Computed values

Crystal; Space group; Case; Theory; Remark; Defect formation energy [eV]
MgPb4Se5; C2/m; neutral Mg-on-Pb antisite (site 1 of 2), 30-atom cell, from the pure elements; LAK; doubtful: it includes the strain energy of another functional's geometry; -1.30
Rb2MoBr5I; I4mm; neutral I-on-Br antisite (5-fold site), 36-atom cell, from the pure elements; r2SCAN meta-GGA; -; 0.53
ordered Sb2S0.5Te2.5; -; neutral S antisite on the Sb site (site 3 of 4) in a sheet, 20-atom cell, from the pure elements; r2SCAN meta-GGA; -; 1.17
Y3O4Cl; Cmcm, no. 63; neutral O vacancy (site 1 of 3), 32-atom cell, from the pure elements; DFT (PBEsol); -; 6.63